compound & symmetry & case & method & result \\
\hline
ordered Ta$_{1.5}$Nb$_{1.5}$Sn & R32 & - & DFT-PBE & mean atomic volume 18.8 Å3/atom \\
TlNiCo$_3$O$_8$ & C2/m & - & r²SCAN+U & mean atomic volume 11.6 Å3/atom \\
B2 YIn & Pm-3m & (210) surface & DFT (r2SCAN) & surface energy 1.08 J/m² \\
Li4(BF4)3F & R3 & - & DFT-PBE & ΔH$_f$ -2.96 eV per atom \\